Computed values

Cl-adsorbed Si-terminated NiSi$_{2}$(111) surface of the fluorite phase, 1 Cl atom per cell, cleavage plane chosen to leave the surface layer 0.78 Å above the adjacent (Ni) layer, 151 Å² in-plane cell by r²SCAN → mean Si-Cl bond length between added atoms and the substrate 2.08 Å